{"compound": "GaInCu2O4", "space_group": "No. 164", "method": "SevenNet-0+D3(BJ) (machine-learned potential)", "min. optical phonon freq. at Γ (imag. as negative) [cm⁻¹]": 29.63}
{"compound": "ZrPtSi", "space_group": "F-43m", "system": "on the lattice of TiPtSi", "method": "PET-OMat-S+D3(BJ) (machine-learned potential)", "min. optical phonon freq. at Γ (imag. as negative) [cm⁻¹]": 271.5}
{"compound": "Pb5Zr3Hf2O15", "space_group": "R3m", "method": "MACE-MPA-0 (machine-learned potential)", "min. optical phonon freq. at Γ (imag. as negative) [cm⁻¹]": -39.51}
{"compound": "Ge3Hf3N8", "space_group": "P-6", "method": "PET-OMAD-S (machine-learned potential)", "min. optical phonon freq. at Γ (imag. as negative) [cm⁻¹]": 60.88}
{"compound": "MoSSe", "system": "two-dimensional crystal", "method": "DFT-PBE", "min. optical phonon freq. at Γ (imag. as negative) [cm⁻¹]": 194.2}
{"compound": "GeSe", "system": "two-dimensional crystal, uniaxially strained by +4.8% along a shortest lattice vector", "method": "DFT (LDA)", "min. optical phonon freq. at Γ (imag. as negative) [cm⁻¹]": -61.43}
{"compound": "Al2NiRh", "space_group": "No. 123", "system": "under biaxial strain of -3.6% in the (001) plane", "method": "PET-OMat-S (machine-learned potential)", "min. optical phonon freq. at Γ (imag. as negative) [cm⁻¹]": 144.9}
{"compound": "Sn4GeC3", "space_group": "No. 215", "method": "PET-MAD-S 1.6 (machine-learned potential)", "min. optical phonon freq. at Γ (imag. as negative) [cm⁻¹]": 92.20}
{"compound": "stannite SnCdCu2Se4", "space_group": "No. 121", "method": "DFT-PBEsol", "min. optical phonon freq. at Γ (imag. as negative) [cm⁻¹]": 45.44}
{"compound": "CuAgSe", "space_group": "No. 63", "system": "+1.8% shear, axes [001] and [100]", "method": "DFT (r2SCAN)", "min. optical phonon freq. at Γ (imag. as negative) [cm⁻¹]": 19.21}
{"compound": "SnNi", "space_group": "No. 62", "system": "-0.75% [001] uniaxial strain", "method": "DFT-PBEsol", "min. optical phonon freq. at Γ (imag. as negative) [cm⁻¹]": 86.98}
{"compound": "α-GeTe", "space_group": "R3m", "system": "+1.5% biaxial strain in the (0001) plane", "method": "rSCAN", "min. optical phonon freq. at Γ (imag. as negative) [cm⁻¹]": 94.52}
{"compound": "Lu2BeP2S", "space_group": "No. 187", "method": "PET-MAD-S 1.6+D3(BJ) (machine-learned potential)", "min. optical phonon freq. at Γ (imag. as negative) [cm⁻¹]": 30.85}
{"compound": "Sr3SiSe", "space_group": "No. 156", "method": "PET-OMat-S (machine-learned potential)", "min. optical phonon freq. at Γ (imag. as negative) [cm⁻¹]": 40.99}
{"compound": "NiRuCl6", "system": "two-dimensional crystal", "method": "DFT-PBEsol", "min. optical phonon freq. at Γ (imag. as negative) [cm⁻¹]": 116.6}
{"compound": "W3Nb", "space_group": "No. 225", "method": "DFT-PBE", "min. optical phonon freq. at Γ (imag. as negative) [cm⁻¹]": 166.8}
{"compound": "Al2GaP2N", "space_group": "No. 44", "method": "vdW-DF", "min. optical phonon freq. at Γ (imag. as negative) [cm⁻¹]": 108.1}
{"compound": "LiAgClBr", "space_group": "No. 156", "system": "under biaxial strain of +3% in the (10-10) plane", "method": "PET-OMAD-S (machine-learned potential)", "min. optical phonon freq. at Γ (imag. as negative) [cm⁻¹]": 39.57}
{"compound": "ordered AlAs0.6Sb0.4", "space_group": "No. 160", "method": "MACE-MPA-0+D3(BJ) (machine-learned potential)", "min. optical phonon freq. at Γ (imag. as negative) [cm⁻¹]": 40.41}
{"compound": "B2 CoAl", "space_group": "Pm-3m", "system": "+4.5% uniaxial strain along [111]", "method": "DFT (LDA)", "min. optical phonon freq. at Γ (imag. as negative) [cm⁻¹]": 281.7}
{"compound": "natrite (Na2CO3)", "measured": "refractive index 1.53", "method": "DFT-PBE", "min. optical phonon freq. at Γ (imag. as negative) [cm⁻¹]": -81.84, "average high-frequency dielectric constant": 2.325, "long-wavelength refractive index n_∞ averaged over polarisation directions": 1.525}
{"compound": "CdBa3Sb2O9", "space_group": "No. 164", "method": "SevenNet-0 (machine-learned potential)", "min. optical phonon freq. at Γ (imag. as negative) [cm⁻¹]": 40.62}
{"compound": "Ba3O2Se", "space_group": "No. 164", "method": "DFT-PBEsol", "min. optical phonon freq. at Γ (imag. as negative) [cm⁻¹]": 41.99}
{"compound": "FeNaAs", "space_group": "No. 129", "system": "+2% [001] uniaxial strain", "method": "DFT (r2SCAN)", "remark": "doubtful", "min. optical phonon freq. at Γ (imag. as negative) [cm⁻¹]": 141.6}
{"compound": "ordered MgS0.8Te0.2", "space_group": "No. 119", "method": "PET-OMat-S (machine-learned potential)", "min. optical phonon freq. at Γ (imag. as negative) [cm⁻¹]": 49.17}
{"compound": "Al3BP2As2", "space_group": "No. 25", "method": "SevenNet-0 (machine-learned potential)", "min. optical phonon freq. at Γ (imag. as negative) [cm⁻¹]": 87.09}
{"compound": "Pb2SbI", "space_group": "No. 156", "method": "DFT-PBE", "min. optical phonon freq. at Γ (imag. as negative) [cm⁻¹]": 41.53}
{"compound": "PtK2Br6", "space_group": "No. 225", "system": "P = 2 GPa", "method": "DFT (LDA)", "min. optical phonon freq. at Γ (imag. as negative) [cm⁻¹]": -41.85}
{"compound": "In2Cu2S3Se", "space_group": "No. 5", "system": "-0.5% [010] uniaxial strain", "method": "PET-OMAD-S+D3(BJ) (machine-learned potential)", "min. optical phonon freq. at Γ (imag. as negative) [cm⁻¹]": 57.77}
{"compound": "LaC6", "space_group": "No. 221", "method": "PET-MAD-S 1.6 (machine-learned potential)", "min. optical phonon freq. at Γ (imag. as negative) [cm⁻¹]": -521.4}
{"compound": "ordered GaP0.6As0.4", "space_group": "No. 160", "method": "PET-MAD-S 1.6 (machine-learned potential)", "min. optical phonon freq. at Γ (imag. as negative) [cm⁻¹]": 50.92}
{"compound": "alpha-CdSO4", "space_group": "Pmn21", "system": "+3% biaxial strain in the (001) plane, other dimensions held", "method": "DFT-PBE", "min. optical phonon freq. at Γ (imag. as negative) [cm⁻¹]": 62.57}